With r²SCAN, we obtain for the Mo(Cr) defect in CrPd9Ag2 (P4/mmm) (1-in-4 replacement) (remark: not the ground state; doubtful) a net spin magnetic moment per cell of 9.317 μ_B.
Calculations on the Cu(Mg) defect (site 2 of 2) in Mg3CdO4 (Pmn21) (1-in-12 replacement) with r²SCAN yield a net spin magnetic moment per cell of 1 μ_B and a maximum site-projected spin moment of 0.687 μ_B.
Calculations on the Sr(V) defect in tetragonal LaVO4 (1-in-6 replacement) with PBEsol yield a net spin magnetic moment per cell of 3 μ_B and a maximum site-projected spin moment of 0.873 μ_B.
With vdW-DF-C09, we obtain for the Cl(Se) defect (site 1 of 3) in K2GeSe3 (P-1) (1-in-18 replacement) a net spin magnetic moment per cell of 1 μ_B and a maximum site-projected spin moment of 0.303 μ_B.
Calculations on Al substituting for Sn in cotunnite-type SnCl2 (Pnma) (1 in 8) with TPSS yield a net spin magnetic moment per cell of 1 μ_B and a maximum site-projected spin moment of 0.274 μ_B.
Calculations on the neutral P(i) defect in Al7P4As3 (P1) (simulation box of 28 atoms) with SCAN+rVV10 yield a net spin magnetic moment per cell of 1 μ_B and a maximum site-projected spin moment of 0.170 μ_B.
With HSE06, we obtain for Sr substituting for Rb in RbCuO (I4/mmm) (1 in 12) (remark: doubtful) a net spin magnetic moment per cell of 0.250 μ_B and a maximum site-projected spin moment of 0.007 μ_B.
Calculations on the Pb(Cu) defect in delafossite CuAlO2 (R-3m) (doped with 6.25% lead) with r²SCAN yield a net spin magnetic moment per cell of 1 μ_B and a maximum site-projected spin moment of 0.074 μ_B.
With PBEsol, we obtain for the Si(O) defect (1-fold site) in tetragonal PbTiO3 (1-in-18 replacement) a net spin magnetic moment per cell of 2 μ_B and a maximum site-projected spin moment of 0.482 μ_B.
With r2SCAN+rVV10, we obtain for the As(S) defect in InGaSSe (C2/m) (1-in-6 replacement) (remark: doubtful) a net spin magnetic moment per cell of 0.333 μ_B and a maximum site-projected spin moment of 0.114 μ_B.
With PBEsol, we obtain for the neutral Vac(Y) defect in Y2Ni2O7 (Fd-3m) (simulation box of 44 atoms) a net spin magnetic moment per cell of 2.999 μ_B and a maximum site-projected spin moment of 0.287 μ_B.
With r²SCAN, we obtain for P substituting for O (next to 2 Ge and 1 Si) in GeSiO4 (Cmmm) (1 in 32) a net spin magnetic moment per cell of 1 μ_B and a maximum site-projected spin moment of 0.434 μ_B.
With mBEEF, we obtain for the P(S) defect (site 1 of 2) in Ga8TeSe5S2 (P1) (1-in-4 replacement) (remark: doubtful: the moment doesn't fit the electron count, so bands are partly filled on this k-mesh) a net spin magnetic moment per cell of 0.556 μ_B and a maximum site-projected spin moment of 0.071 μ_B.
With r2SCAN+D3(BJ), we obtain for the Cl(Se) defect (site 1 of 7) in ZrSn3SSe7 (P1) (1-in-14 replacement) (remark: doubtful) a net spin magnetic moment per cell of 0.333 μ_B and a maximum site-projected spin moment of 0.043 μ_B.
With PBEsol, we obtain for the neutral Vac(W) defect in scheelite-type BaWO4 (I41/a) (simulation box of 24 atoms) a net spin magnetic moment per cell of 6 μ_B and a maximum site-projected spin moment of 1.320 μ_B.
With HLE16, we obtain for the Si(N) defect (next to 3 Mg and 2 Ta) in Mg2TaN3 (C2/c) (1-in-24 replacement) a net spin magnetic moment per cell of 1.002 μ_B and a maximum site-projected spin moment of 0.294 μ_B.
With HISS, we obtain for a neutral Co interstitial in SrRhCoO6 (P312) (27-atom cell) a net spin magnetic moment per cell of 3 μ_B and a maximum site-projected spin moment of 0.487 μ_B.
With LDA, we obtain for the Mo(Cu) defect in chalcopyrite CuBS2 (1-in-10 replacement) a net spin magnetic moment per cell of 0.998 μ_B and a maximum site-projected spin moment of 0.451 μ_B.
Calculations on the Au(Zn) defect in ZnPbF6 (R-3) (1-in-4 replacement) with LDA+SOC yield a net spin magnetic moment per cell of 0.909 μ_B, a maximum site-projected spin moment of 0.568 μ_B and a magnitude of the largest atomic orbital magnetic moment of 0.390 μ_B.
With TM, we obtain for a neutral O vacancy (next to 1 Bi, 1 Ir and 1 Sc) in Sc2IrBiO8 (Cmmm) (24-atom cell) (remark: not the ground state) a net spin magnetic moment per cell of 2 μ_B and a maximum site-projected spin moment of 1.077 μ_B.
With vdW-DF2, we obtain for the Mn(Cu) defect (next to 6 Cu and 6 Ir) in Ir3PtCu4 (C2/m) (1-in-16 replacement) (remark: doubtful) a net spin magnetic moment per cell of 3.051 μ_B.
With LAK, we obtain for the Cl(O) defect in BaCu2O4 (I41/a) (1-in-16 replacement) a net spin magnetic moment per cell of 1 μ_B and a maximum site-projected spin moment of 0.468 μ_B.
Calculations on the Bi(Te) defect (site 2 of 4) in CdZn6Se3Te4 (Cm) (1-in-12 replacement) with mBEEF (remark: doubtful: the moment doesn't fit the electron count, so bands are partly filled on this k-mesh) yield a net spin magnetic moment per cell of 0.556 μ_B and a maximum site-projected spin moment of 0.126 μ_B.
Calculations on the neutral Vac(In) defect in Sc2InN3 (P2/m) (simulation box of 24 atoms) with PBEsol (remark: doubtful: the moment doesn't fit the electron count, so bands are partly filled on this k-mesh) yield a net spin magnetic moment per cell of 0.743 μ_B and a maximum site-projected spin moment of 0.240 μ_B.
Calculations on the neutral Vac(In) defect (site 2 of 2) in Sc2In3GaN6 (C2/m) (simulation box of 36 atoms) with rMS-RPBEl yield a net spin magnetic moment per cell of 3 μ_B and a maximum site-projected spin moment of 0.251 μ_B.
With PBEsol, we obtain for the Cr(Ti) defect in half-Heusler TiPtGe (F-43m) (doped with 12.5% chromium) a net spin magnetic moment per cell of 2 μ_B and a maximum site-projected spin moment of 2.352 μ_B.
Calculations on a neutral O vacancy (next to 2 Ru) in Ba3CaRu2O9 (P63/mmc) (30-atom cell) with PBEsol (remark: not the ground state; doubtful) yield a net spin magnetic moment per cell of 6.051 μ_B.
Calculations on the neutral Vac(Mg) defect in MgZn2S2Se (Cm) (simulation box of 36 atoms) with r2SCAN+rVV10 (remark: doubtful: the moment doesn't fit the electron count, so bands are partly filled on this k-mesh) yield a net spin magnetic moment per cell of 1.738 μ_B and a maximum site-projected spin moment of 0.307 μ_B.
Calculations on the La(V) defect in scheelite-type YVO4 (1-in-4 replacement) with BEEF-vdW yield a net spin magnetic moment per cell of 2 μ_B and a maximum site-projected spin moment of 0.458 μ_B.
Calculations on the neutral Vac(Cd) defect (site 1 of 2) in MgCd2Zn3Te6 (Cm) (simulation box of 36 atoms) with r²SCAN (remark: doubtful: the moment doesn't fit the electron count, so bands are partly filled on this k-mesh) yield a net spin magnetic moment per cell of 1.241 μ_B and a maximum site-projected spin moment of 0.155 μ_B.
With r²SCAN, we obtain for a neutral F vacancy (site 1 of 3) in ScMnF5 (C2/c) (28-atom cell) a net spin magnetic moment per cell of 19 μ_B and a maximum site-projected spin moment of 4.344 μ_B.
With r2SCAN+rVV10, we obtain for the neutral Va(Sb) defect (site 1 of 2) in VSb2Se4 (C2/m) (simulation box of 28 atoms) a net spin magnetic moment per cell of 9 μ_B and a maximum site-projected spin moment of 2.469 μ_B.